DFT results

Si$_3$H$_8$(ads) → SiH$_3$SiH$_2$(ads) + SiH$_3$(ads) on Si-terminated TiSi$_2$(111) (C54 phase) precovered with 4.4×10¹⁴ CH$_3$CH(CH$_3$)O per cm², 1.36 nm² cell / RPBE//rev-vdW-DF2 (remark: not checked against measurements; the surface itself rearranges; the layer rearranges into a lower form than its reference; an adsorbed state may be short-lived; it may split as it lands; the layer rearranges into a higher form than its reference, and a lower one may exist; the layer has a lower arrangement that the search missed; the search may have missed a lower arrangement of the layer) / energy of reaction with all species adsorbed separately: 2.76 eV
P substituting for Si at the coincidence interface of B20 CoSi(001) with Ta-terminated WC-type TaN(0001), substituting for Si 1.3 Å from the interface plane, one solute atom per 1.54 nm², matched at 8:21 surface cells, rotated by 0°, TaN strained by -0.5% and -1.5% / DFT (r2SCAN) (remark: not checked against measurements; an idealized interface, with no sites tried inside the TaN; r2SCAN probably overstates its magnetism; the host has moments that may be an artifact; the interface was relaxed in a higher electronic state) / solute segregation energy, referenced to a substitutional site in bulk CoSi (negative values favour segregation): -0.96 eV
adsorbate-free Rh(111) surface, ordered monolayer of the phosphonic acid C6H7O3P (R-PO(OH)2 → RPO3* + H2, R = phenyl), 4.02 molecules per nm², 2 per cell / BEEF-vdW on rev-vdW-DF2 geometries (remark: not checked against measurements) / energy of reaction per attached molecule starting from the unfunctionalised substrate and the gas (negative if downhill): -0.68 eV / substrate work function before coating: 5.36 eV
clean copper (110) surface, reaction H2O → OH* + H* (dissociative adsorption), 1.08 nm² cell / transition-state theory on RPBE//r2SCAN+rVV10 (remark: r2SCAN+rVV10 missed its lab check on barriers) / log₁₀ of the rate of crossing the barrier from the gas, per free site, in s⁻¹, at p = 1 Torr and T = 100 °C: -7.0 / log₁₀ of the rate of crossing the barrier from the gas, per free site, in s⁻¹, at p = 1 Torr and T = 200 °C: -5.0 / log₁₀ of the rate of crossing the barrier from the gas, per free site, in s⁻¹, at p = 1 Torr and T = 300 °C: -3.6 / log₁₀ of the rate of crossing the barrier from the gas, per free site, in s⁻¹, at p = 1 Torr and T = 400 °C: -2.6
exchange reaction MoF$_5$(g) + SiH(CH$_3$)$_3$(g) → MoHF$_4$(g) + SiF(CH$_3$)$_3$(g) / ωB97X-D3(BJ) (ωB97X-V for some structures) / doublet TS entropy relative to isolated reactants (T = 298 K, p = 1 bar): -182.7 J/(mol K) / ΔZPVE from the separated reactants to the doublet TS: 4.0 kJ mol⁻¹
Mg_Ga-H complex near the a-HfO$_2$/a-InGaZnO$_4$ interface, 3.1 Å into the amorphous InGaZnO4 from interface 1 / HISS (remark: one site in one model; its depth differs with its charge; not checked against measurements) / detachment energy of hydrogen as a free atom when the Fermi level lies at the valence band edge of amorphous InGaZnO$_4$: 6.75 eV / binding energy E$_b$ referenced to an isolated H atom, positive for a bound state, for the Fermi level at the middle of the amorphous InGaZnO$_4$ band gap: 4.98 eV
an extra C atom in amorphous Ti35Al15N50, in one cell, at the highest saddle of the easiest endless path, with nearby atoms N 1.81, Ti 2.00, Ti 2.02, Ti 2.06, Ti 2.19, Ti 2.24 Å away / DFT (r2SCAN) (remark: a learned potential made the glass) / magnitude of the imaginary mode of C in a rigid host, lowest of three modes: 306 cm-1 / vibrational wavenumber of C in the frozen host (intermediate of three modes): 633 cm-1 / C vibrational frequency (frozen host, highest of three modes): 753 cm-1
h-BN in P63/mmc, Be on B's site next to a vacancy of N, at the measured lattice, charge -1, spin 1/2, about C2v symmetry, nucleus: Be with 2 N at 1.58 Å, part of the defect, 2.23 Å from the atom with the most spin / r2SCAN on HSE06 geometries / ⁹Be Fermi contact parameter: 3.10 MHz / ⁹Be dipolar HFC constant A$_{dip}$ (A∥ = A$_{iso}$ + 2A_dip): -0.67 MHz / spin density integrated over the atom's Voronoi cell: 0.078 electrons